DFT results

- BaNi2Cu2Au2ZnSn2 (I4/mmm): r2SCAN theoretical density 9.36 g cm⁻³, energy relative to the most stable decomposition products 72 meV/atom, cohesive energy (E_coh) 3.71 eV per atom, N(E_F) 0.55 per eV per atom
- Cs5KAsI3 (Pmc21), no spin: r2SCAN theoretical density 3.51 g cm⁻³, cohesive energy (E_coh) 2.28 eV per atom
- MnAlSi2 (P21/m): r2SCAN formation enthalpy -0.1 eV per atom
- PNO5 (Cc, no. 9): HSE06+D3 cell volume per atom 14 A^3/atom
- MnAl3N4 (Cm, no. 8): r2SCAN cell volume per atom 11 A^3/atom
- spinel FeV2O4: HSE06+D3 theoretical bandgap energy 2.1 eV
- La3O4 (P-3m1, no. 164): r2SCAN largest local moment 0.13 Bohr magnetons, saturation magnetization 0.01 T, unsigned degree of spin polarisation at E_F 26 %
- Mg3HfO5 (P63/mmc, no. 194): r2SCAN cell volume per atom 13 A^3/atom
- Cs10Rb2TiPb5Sn3S4 (P21/m, no. 11): HSE06 theoretical minimum direct band gap 1.61 eV
- In33As28S7 (R3): r2SCAN+rVV10 formation enthalpy -0.4 eV per atom
- Hf2MnAl3 (R-3m, no. 166), (21-31) face: r2SCAN surface energy γ 2.0 J/m²
- Y2MgO4 (Pbam): r2SCAN cell volume per atom 12 A^3/atom